r2SCAN meta-GGA predicts that the t-sodium thiophosphate (100) surface (S termination above S and Na3P) has a calculated gap at face of 2.68 eV. r2SCAN with HSE06 band edges gives P vacancy in InAl2P3 (space group Cc) (site 4a at 0.14 0.09 0.39, in the growth that favours it most) a formation energy with Fermi level at valence band top (charge -3) of 9.44 eV. r2SCAN meta-GGA gives the orthorhombic CrFe3Al2 (021) surface (space group Cmmm, No. 65) (Fe termination above Al and, on the other side, Al termination above Fe) a mean surface energy of 2.40 J/m² and a mean tensile surface stress averaged over directions of 0.9 N/m. r2SCAN+rVV10 with HSE06 band edges predicts that a N_O center in α-vanadium pentoxide (space group Pmmn, No. 59) (4e site at (0.25, 0.57, 1.0), most favorable growth conditions for the defect) has a formation energy with Fermi level at valence band top (charge +3) of -1.60 eV and a formation energy with Fermi level at valence band top (charge +2) of 0.15 eV. HSE06 hybrid DFT gives the rhombohedral Zr2Ru3Sb2 (01-15) surface (space group R3m, No. 160) (Sb termination above Ru, from the bulk band edges) an electron affinity of 2.9 eV. r2SCAN meta-GGA gives a neutral Co vacancy in L12 TaCo3 (space group Pm-3m) (Co-rich) a unrelaxed formation energy of 1.99 eV and a change of net moment of -1.1 μB. r2SCAN+rVV10 with HSE06 band edges gives Cl on S's site in KCuS (space group Pnma) a transition level above valence band (+1/-1) of 1.85 eV and a transition level below conduction band (+1/-1) of 1.09 eV. r2SCAN+rVV10 with HSE06 band edges predicts that an I_Te center in orthorhombic BaMgTe2 (space group Pnma, No. 62) (Wyckoff position 4c at (0.13, 0.25, 0.75), growth conditions giving the defect its lowest formation energy) has a formation energy with Fermi level at valence band top (charge +1) of -1.17 eV, a formation energy with Fermi level at valence band top (charge 0) of 0.77 eV and a formation energy with Fermi level at valence band top (charge -1) of 3.26 eV. r2SCAN+rVV10 gives monoclinic Bi5S7 (space group C2/m, No. 12) a states at Fermi level with spin-orbit coupling of 0.27 per eV per atom. r2SCAN+U predicts that the trigonal InGaVF6 (0001) surface (space group P312, No. 149) (a half layer of In termination above 3 F, from the bulk band edges) has an electron affinity of 2.1 eV. r2SCAN+rVV10 predicts that CaCo (space group R-3m) has a layer thickness between outermost nuclei of 3.83 Å, a layer strain when freed of 1.9 %, a layer spacing in the crystal of 7.66 Å and a shortest contact between layers of 4.25 Å. r2SCAN meta-GGA gives the monoclinic Cu2Ga2TeSe3 (110) surface (space group C2, No. 5) (Cu termination above Se, from the bulk band edges) an electron affinity of 4.3 eV. r2SCAN meta-GGA gives the (11-20) surface of ZrV6P4 (space group P-6m2) (ending in P over 2 V) a tensile surface stress averaged over directions of 0.4 N/m. DD-RSH-CAM gives a Li_Cd center in orthorhombic Cd4Te3Se (space group Pmm2, No. 25) (1b (0, 0.5, 0.04)) (remark: further charges may be stable) a transition level above valence band (0/-1) of 0.19 eV and a transition level below conduction band (0/-1) of 1.59 eV. r2SCAN meta-GGA predicts that the monoclinic Y2IrO6 (011) surface (space group P21/c, No. 14) (O termination above Y, O and O) has an outer atoms move out from slab middle (O) of -0.09 Å. r2SCAN meta-GGA gives a statistically disordered mixed crystal of Sn0.933C0.067 (space group Fd-3m, No. 227) a mean nearest neighbour distances (Sn–Sn) of 2.84 Å, a mean nearest neighbour distances (Sn–C) of 2.26 Å and a mean nearest neighbour distances (C–C) of 3.87 Å. r2SCAN meta-GGA gives the tetragonal Pr2Ni2Cd (100) surface (space group P4/mbm, No. 127) (Pr termination above Ni) a surface energy of 1.2 J/m². HSE06 hybrid DFT gives the (130) surface of MgNb2S4 (space group Pnnm) (ending in S over S and 2 Nb, from the bulk band edges) an electron affinity of 3.9 eV. PBE0 gives F on O's site next to a vacancy of Si in alpha-quartz SiO2 (space group P3221) a binding energy (positive if they attract) (F_O(+1) + v_Si(0) → F_O–v_Si(+1)) of 3.02 eV and a binding energy (positive if they attract) (F_O(+1) + v_Si(-1) → F_O–v_Si(0)) of 4.71 eV. HSE06 hybrid DFT gives a Be_Si center in α-silicon nitride (Wyckoff position 6c at (0.09, 0.83, 0.29)) (remark: further charges may be stable) a transition level above valence band (0/-1) of 0.79 eV, a transition level below conduction band (0/-1) of 5.35 eV, a transition level above valence band (-1/-2) of 1.65 eV and a transition level below conduction band (-1/-2) of 4.49 eV. r2SCAN meta-GGA gives the triclinic Bi2S6O21 (10-1) surface (space group P-1, No. 2) (O termination above O (out of S2O2), O, O, S2O (out of S2O2) and 2 O) a filled surface states above valence top of 0.20 eV, an empty surface states below conduction bottom of 0.36 eV and a tensile surface stress averaged over directions of 0.5 N/m. HSE06 hybrid DFT predicts that a H_i-O_As pair in zinc-blende aluminum arsenide (remark: shallow levels aren't counted) has a highest stable charge of 2 e and a lowest stable charge of 0 e. r2SCAN meta-GGA gives the tetragonal FeCoSn4 (110) surface (space group I422, No. 97) (a half layer of Sn termination above Sn and FeCo) a tensile surface stress averaged over directions of 2.7 N/m. r2SCAN meta-GGA predicts that the (11-20) surface of Ag6ZrF12 (space group R-3) (ending in AgF over F) has a surface energy of 0.3 J/m².